Calculated properties

At the MACE-MPA-0 (machine-learned potential) level, cubic intermetallic NbWMoNi (F-43m, cubic) shows a min. optical phonon freq. at Γ (imag. as negative) of 117.6 cm^-1.

At the PET-OMAD-S (machine-learned potential) level, tetragonal Si<sub>3</sub>C<sub>2</sub>Ge (I-4m2, tetragonal) shows a min. optical phonon freq. at Γ (imag. as negative) of 144.6 cm^-1.

At the PET-OMat-S (machine-learned potential) level, Al3AsSb2 (Imm2) (+2.4% biaxial strain in the (001) plane) shows a min. optical phonon freq. at Γ (imag. as negative) of 67.72 cm^-1.

According to PET-OMAD-S (machine-learned potential), tetragonal In<sub>3</sub>GaSe<sub>4</sub> (indium gallium selenide) (I422, tetragonal) has a min. optical phonon freq. at Γ (imag. as negative) of -46.52 cm^-1.

According to PBE+D3(BJ), tetragonal Sn<sub>2</sub>GeSi (P-4m2, tetragonal) has a min. optical phonon freq. at Γ (imag. as negative) of 52.93 cm^-1.

At the PET-MAD-S 1.6 (machine-learned potential) level, cubic intermetallic LiIn<sub>3</sub> (Pm-3m, cubic) shows a min. optical phonon freq. at Γ (imag. as negative) of 59.67 cm^-1.

According to SevenNet-l3i5 (machine-learned potential), orthorhombic Ba<sub>3</sub>HfZr<sub>2</sub>O<sub>9</sub> (barium hafnium zirconium oxide) (Cmmm, orthorhombic) has a min. optical phonon freq. at Γ (imag. as negative) of 71.47 cm^-1.

According to rigid-ion Morse (force field), tetragonal Ba<sub>2</sub>TiSnO<sub>6</sub> (barium titanium tin oxide) (P4/mmm, tetragonal) has a min. optical phonon freq. at Γ (imag. as negative) of 108.4 cm^-1.

According to PET-OMAD-S (machine-learned potential), rhombohedral Ge<sub>3</sub>Si<sub>3</sub>N<sub>8</sub> (R3, rhombohedral) has a min. optical phonon freq. at Γ (imag. as negative) of 166.5 cm^-1.

At the PET-MAD-S 1.6 (machine-learned potential) level, CuS (P42/mmc) (at 10 GPa) shows a min. optical phonon freq. at Γ (imag. as negative) of 124.6 cm^-1.

At the DFT (PBEsol) level, TiSiO4 (Pmc21) shows a min. optical phonon freq. at Γ (imag. as negative) of 23.49 cm^-1.

According to DFT (PBEsol), trigonal ZnHgSeTe (P3m1, trigonal) (at the lattice parameters of CdHgSeTe) has a min. optical phonon freq. at Γ (imag. as negative) of 33.92 cm^-1.

At the SevenNet-0 (machine-learned potential) level, monoclinic LuScTa<sub>2</sub>O<sub>8</sub> (lutetium scandium tantalum oxide) (P2, monoclinic) shows a min. optical phonon freq. at Γ (imag. as negative) of 91.90 cm^-1.

At the PET-OMat-S (machine-learned potential) level, orthorhombic Te<sub>3</sub>MoO<sub>12</sub> (Cmmm, orthorhombic) shows a min. optical phonon freq. at Γ (imag. as negative) of -315.2 cm^-1.

At the DFT (PBE) level, orthorhombic CdHgPCl (Pmm2, orthorhombic) shows a min. optical phonon freq. at Γ (imag. as negative) of 51.16 cm^-1.

According to PET-MAD-S 1.6+D3(BJ) (machine-learned potential), rhombohedral Al<sub>5</sub>P<sub>4</sub>As (R3m, rhombohedral) has a min. optical phonon freq. at Γ (imag. as negative) of 63.99 cm^-1.

According to DFT (PBEsol), orthorhombic SnSiO<sub>4</sub> (Cmmm, orthorhombic) ((010) biaxial strain, ε = -1%) has a min. optical phonon freq. at Γ (imag. as negative) of 114.3 cm^-1.

At the DFT (PBEsol) level, CsCl-type PdLi (Pm-3m, cubic) (+2% biaxial strain in (001), no Poisson relaxation) shows a min. optical phonon freq. at Γ (imag. as negative) of 370.4 cm^-1.

According to DFT (PBEsol), orthorhombic intermetallic WMo (Cmmm, orthorhombic) ((100) biaxial strain, ε = -2%) has a min. optical phonon freq. at Γ (imag. as negative) of 147.5 cm^-1.

At the PET-OMAD-S (machine-learned potential) level, tetragonal intermetallic NiCu<sub>2</sub>Zn (P4/mmm, tetragonal) (under uniaxial strain of +3% in the [001] direction) shows a min. optical phonon freq. at Γ (imag. as negative) of 157.6 cm^-1.

According to PET-MAD-S 1.6 (machine-learned potential), tetragonal Sc<sub>3</sub>InAl<sub>2</sub>N<sub>6</sub> (scandium indium aluminum nitride) (P4mm, tetragonal) ((001) biaxial strain, ε = +1.6%) has a min. optical phonon freq. at Γ (imag. as negative) of -193.9 cm^-1.

At the r2SCAN meta-GGA level, triclinic SbNbO<sub>4</sub> (P-1, triclinic) (at the lattice parameters of AsNbO<sub>4</sub>) shows a min. optical phonon freq. at Γ (imag. as negative) of 55.40 cm^-1, an average high-frequency dielectric constant of 5.266 and a directionally averaged long-wavelength refractive index of 2.295. As measured, unstrained SbNbO4 (stibiocolumbite, Pna21) has a refractive index of 2.42 (at 589 nm, least principal value).

According to CHGNet 0.3.0 (machine-learned potential), ZrGeO4 (P2/c) has a min. optical phonon freq. at Γ (imag. as negative) of 111.0 cm^-1.

According to EAM (force field), monoclinic intermetallic PtCu<sub>5</sub> (C2/m, monoclinic) has a min. optical phonon freq. at Γ (imag. as negative) of 74.40 cm^-1.

At the r2SCAN meta-GGA level, a 2D sheet of WPI (isotropic in-plane strain of -1.5%) shows a min. optical phonon freq. at Γ (imag. as negative) of 86.85 cm^-1.

At the MACE-MPA-0 (machine-learned potential) level, Ag2CoSn (Pm) shows a min. optical phonon freq. at Γ (imag. as negative) of 55.55 cm^-1.

According to DFT (PBEsol), tetragonal intermetallic CoNiAl<sub>2</sub> (P4/mmm, tetragonal) ((100) biaxial strain, ε = -1.2%) has a min. optical phonon freq. at Γ (imag. as negative) of 190.3 cm^-1.

At the DFT (PBEsol) level, hexagonal AgAuGa<sub>2</sub>O<sub>4</sub> (silver gold gallium oxide) (P-6m2, hexagonal) shows a min. optical phonon freq. at Γ (imag. as negative) of 43.08 cm^-1.

At the SevenNet-l3i5 (machine-learned potential) level, monoclinic RuPtInSb (ruthenium platinum indium antimonide) (Cm, monoclinic) shows a min. optical phonon freq. at Γ (imag. as negative) of 43.25 cm^-1.

According to DFT (PBEsol), orthorhombic In<sub>5</sub>P<sub>3</sub>As<sub>2</sub> (Imm2, orthorhombic) has a min. optical phonon freq. at Γ (imag. as negative) of 45.96 cm^-1.

According to DFT (PBEsol), monoclinic Sn<sub>2</sub>GeSiO<sub>8</sub> (P2/m, monoclinic) has a min. optical phonon freq. at Γ (imag. as negative) of 124.5 cm^-1 and an average high-frequency dielectric constant of 4.334.

According to DFT (PBE), rock-salt BaS (Fm-3m) (+2% uniaxial strain along [001], other dimensions held) has a min. optical phonon freq. at Γ (imag. as negative) of 111.8 cm^-1 and an average high-frequency dielectric constant of 4.762. In the lab, unstrained BaS (rock-salt, Fm-3m) shows an electronic permittivity of 4.64.